With HSE06, we obtain for a pair made of a scandium-on-hafnium substitution and a lanthanum-on-hafnium substitution in hafnium zirconate (HfZrO₄) (space group Pc) (polar orthorhombic phase, Hf and Zr in alternate (001) planes, charge -1, spin 1/2, about C1 symmetry, nucleus: Zr with 7 O at 2.02 to 2.29 Å, 2.09 Å from the atom with the most spin) (remark: this charge is never the stable one; the isotropic part is numerically unsure by about 3 MHz; the isotropic part lacks core polarization) a zirconium-91 principal hyperfine coupling (smallest in magnitude) of 14.2 MHz, a zirconium-91 principal hyperfine coupling (intermediate in magnitude) of 14.7 MHz and a ⁹¹Zr principal hyperfine coupling constant of largest magnitude of 16.6 MHz. With HSE06, we obtain for Ti on Zr's site next to a vacancy of O in monoclinic ZrO2 (space group P21/c) (charge 0, spin 1, on the O site with 3 Zr at a mean 2.09 Å, about C1 symmetry, nucleus: Zr with 6 O at 2.04 to 2.16 Å, 4.14 Å from the atom with the most spin) (remark: hardly checked against measurements for such a metal; the isotropic part is numerically unsure by about 3 MHz; the isotropic part lacks core polarization) a zirconium-91 principal hyperfine coupling (smallest in magnitude) of -17.1 MHz, a zirconium-91 principal hyperfine coupling (intermediate in magnitude) of -19.5 MHz and a ⁹¹Zr principal hyperfine coupling constant of largest magnitude of -29.9 MHz. Calculations on F on O's site next to Zr on Al's site in alpha-Al2O3 (space group R-3c) (charge -1, spin 1/2, about C1 symmetry, nucleus: Zr with 5 O at 2.06 to 2.37 Å and 1 F at 2.11 Å, part of the defect and with the most spin) with HSE06 (remark: hardly checked against measurements for such a metal; much of the isotropic part may be the PAW potential's error; the isotropic part is numerically unsure by about 3 MHz; the orbital term is left out, and may be large; the isotropic part lacks core polarization) yield a zirconium-91 principal hyperfine coupling (smallest in magnitude) of 5.61 MHz, a zirconium-91 principal hyperfine coupling (intermediate in magnitude) of 26.8 MHz and a ⁹¹Zr principal hyperfine coupling constant of largest magnitude of 83.5 MHz. Calculations on a pair made of the oxygen self-interstitial and a zirconium-on-lanthanum substitution in A-type lanthanum sesquioxide (charge +2, spin 1/2, about C1 symmetry, nucleus: Zr with 6 O at 2.05 to 2.33 Å, part of the defect, 2.33 Å from the atom with the most spin) with HSE06 (remark: the isotropic part is numerically unsure by about 3 MHz; the isotropic part lacks core polarization) yield a zirconium-91 principal hyperfine coupling (smallest in magnitude) of 8.38 MHz, a zirconium-91 principal hyperfine coupling (intermediate in magnitude) of 8.75 MHz and a ⁹¹Zr principal hyperfine coupling constant of largest magnitude of 9.27 MHz.